Computed values

Compound, Functional, Remark, Electronic contribution to the reaction energy [eV], "Gibbs reaction energy at 200 °C, all gases at 1 bar each [eV]", "Gibbs reaction energy at 300 °C, all gases at 1 bar each [eV]", "Gibbs reaction energy at 400 °C, all gases at 1 bar each [eV]"
reaction MoOF4(g) + 1/2 (CH3)2NNH2(g) → Mo(s) + CO(g) + 1/2 N2(g) + 4 HF(g), optB88-vdW//rev-vdW-DF2, "this method missed its lab check, putting depositions too far uphill", 3.37, 0.45, -0.11, -0.67
reaction RuOF4(g) + 3 HCOOH(g) → Ru(s) + 3 CO2(g) + H2O(g) + 4 HF(g), rev-vdW-DF2, "this method missed its lab check, putting depositions too far uphill", -4.68, -7.24, -7.74, -8.24